We ran RPBE ΔSCF on r2SCAN+rVV10 geometries on a Cl atom (bonded to Si, and to Mo of the surface; one of 2 alike) of intact adsorbed SiMeCl3 on bare Mo(110) (coverage 0.89 per nm²) (remark: not checked against measurements; at best metastable, as a reacted form is lower) and found that its core-level Cl 2p3/2 binding-energy shift (relative to Cl bonded to Si in gaseous SiMeCl3, after adding the adsorbate-free surface's work function) is -1.16 eV.
We ran r2SCAN+rVV10 on r2SCAN geometries on an extra Ni atom in amorphous As2Se3 (charge +2, Fermi level at mid-gap, mean over cells' lowest sites) (remark: not checked against measurements; a learned potential made the glass; the guest binds to a flaw of the glass in some cells) and found that its solution energy with respect to elemental bulk Ni is 0.74 eV and its insertion energy relative to an isolated Ni atom is -4.11 eV.
When the V(O)–Nb(Zr) complex in monoclinic ZrO₂ (charge 0, spin 1/2, on the O site with 4 Zr at a mean 2.21 Å, about C1 symmetry, nucleus: Nb with 6 O at 2.04 to 2.26 Å, part of the defect and with the most spin) is calculated with PBEsol on HSE06 geometries (remark: transition-metal guests' couplings missed their lab check; much of the isotropic part may be the PAW potential's error; the PAW potential put a test molecule's isotropic part far off; the orbital term is left out, and may be large), the isotropic HFCC of niobium-93 is -82.8 MHz.
We ran PBEsol on HSE06 geometries on a Si dangling bond (backed by two Ge and one O) with added Cl (charge 0; 0.5 Å into the amorphous SiO2 from the Si0.75Ge0.25/SiO2 interface at the channel's lower face; nearest its centre are Si at 1.0 Å, Cl at 1.0 Å and O at 2.1 Å) in a stack of HfO2/SiO2 on Si0.75Ge0.25(001) strained to Si (remark: atoms' shifts narrowly missed their lab check; one small model of the interface; the alloy is an ordered stand-in) and found that its initial-state contribution to the defect-induced Si 2p binding-energy shift of an atom 3.7 Å from the defect's center is 0.01 eV, its initial-state contribution to the defect-induced O 1s binding-energy shift of an atom 3.9 Å from the defect's center is -0.07 eV, its initial-state contribution to the defect-induced Si 2p binding-energy shift of an atom 3.9 Å from the defect's center is 0.02 eV, its initial-state contribution to the defect-induced O 1s binding-energy shift of an atom 4.0 Å from the defect's center is -0.01 eV, its initial-state contribution to the defect-induced Si 2p binding-energy shift of an atom 4.2 Å from the defect's center is -0.06 eV and its initial-state contribution to the defect-induced O 1s binding-energy shift of an atom 4.3 Å from the defect's center is 0.03 eV.